Computed values

Q: What does r2SCAN meta-GGA give for MoTeC2Se2 (P2/m)?
A: The average DOS within approximately ±0.2 eV of the Fermi level is 0.291 states/eV per atom.

Task: estimate the DFT (PBEsol) result for PdAu (Pm-3m) (keeping the PdCu lattice).
Answer: average DOS within approximately ±0.2 eV of the Fermi level 0.527 states/eV per atom, mean magnitude of the group velocity on the Fermi surface 5.814 10⁵ m/s, modulus of rigidity (Hill average) 88.27 GPa, Young's modulus (Voigt–Reuss–Hill average) 249.7 GPa, second-order elastic constant C11 502.5 GPa and second-order elastic constant C12 478.0 GPa

Task: estimate the PW91 result for CuSe (P4/nmm).
Answer: average DOS within approximately ±0.2 eV of the Fermi level 0.679 states/eV per atom and mean magnitude of the group velocity on the Fermi surface 4.759 10⁵ m/s

Q: What does PBEsol+SOC give for TaMoS4 (P-6m2)?
A: The average DOS within approximately ±0.2 eV of the Fermi level is 0.372 states/eV per atom.

Q: What does DFT-LDA give for Mo2PS2 (R-3m) (at 1.5 gigapascals)?
A: The average DOS within approximately ±0.2 eV of the Fermi level is 0.653 states/eV per atom.

Q: What does r2SCAN+rVV10 give for GaSnN2 (R-3m) (at 7.5 gigapascals)?
A: The average DOS within approximately ±0.2 eV of the Fermi level is 0.209 states/eV per atom and the mean magnitude of the group velocity on the Fermi surface is 8.856 10⁵ m/s.

Task: estimate the DFT-LDA result for MnVAs2Br2 (Pm) (remark: doubtful).
Answer: average DOS within approximately ±0.2 eV of the Fermi level 0.620 states/eV per atom and spin polarisation near the Fermi level -11.32 %

Task: estimate the DFT (PBE) result for Ru2PtNi (P4/mmm) (keeping the Fe2PtNi lattice).
Answer: average DOS within approximately ±0.2 eV of the Fermi level 1.436 states/eV per atom, mean magnitude of the group velocity on the Fermi surface 3.399 10⁵ m/s and maximum local spin moment 0.000 Bohr magnetons